We ran transition-state theory on optB88-vdW//r2SCAN+rVV10 on the reaction O-H* + Ru(PhEt)(Et-chd) → O-Ru(PhEt)(Et-chd·H)* (Ru(PhEt)(Et-chd) = (1-ethyl-1,4-cyclohexadiene)(ethylbenzene)ruthenium) at a full inhibitor layer of bis(dimethylamino)dimethylsilane (bound by SiMe2(NMe2)2 + H* → SiC4H12N* + C2H7N; 2.1 per nm²) on OH-terminated amorphous SiO2 (4.1 OH nm⁻²) (1.45 nm² periodic slab, gas held at 10 Pa) (remark: not checked against measurements; a structure isn't fully relaxed; from a constrained structure, not a true saddle; includes a rearrangement of the surface; one patch of a glass that a learned potential made; the final products' energy is unknown; the slab has a lower form; with estimated vibrations) and found that its log10 of the net rate per site in s⁻¹ at 150 °C, ignoring competing reactions is -37.4, its log10 of the net rate per site in s⁻¹ at 250 °C, ignoring competing reactions is -30.7 and its log10 of the net rate per site in s⁻¹ at 350 °C, ignoring competing reactions is -26.1.